Computed values

crystal, case, method, remark, activation barrier relative to the adsorbed reactant [eV]
SiCH3* dissociation to CH3* + Si* on C/Mo(110) with 12.5 C atoms/nm², 1.12 nm² cell, optB88-vdW//rev-vdW-DF2, "the same calculation in rev-vdW-DF2 missed its lab check on clean surfaces' barriers; the surface itself rearranges; the layer rearranges into a lower form than its reference; the layer has a lower arrangement that the search missed; the barrier may be too high, as the path starts above the reactants' lowest state; counts from the reactant's rearranged layer; the top may be too high, as its layer is in a higher form than the reactant's; may include a further rebuilding of the surface; the barrier may be too low, as DFT didn't follow the whole path", 1.79
the reaction cyclo[C(CHCH3)CHCHCHCHCH]* → cyclo[C(CHCH2)CHCHCHCHCH]* + H* on Ru(0001), -, rev-vdW-DF2, this method missed its lab check, 0.65